Computed values

compound  system  method  remark  ΔE‡ relative to the separated reactants [eV]  E_TS − E_IS, with the adsorbed state as initial state (IS) [eV]
a-SiO2 (4.1 OH/nm²)  reaction O-[C5H13O2Si]* + Ru(EtCp)2 → O-Ru(EtCp)* + [C5H13O2Si]EtCp (Ru(EtCp)2 = bis(ethylcyclopentadienyl)ruthenium) at a full inhibitor layer of trimethoxy(propyl)silane (bound by Si(nPr)(OMe)3 + H* → SiC5H13O2* + CH4O; 2.8 per nm²), 1.45 nm² cell  optB88-vdW//r²SCAN+rVV10  not checked against measurements; from a constrained structure, not a true saddle; one patch of a glass that a learned potential made; the slab has a lower form  4.67  5.53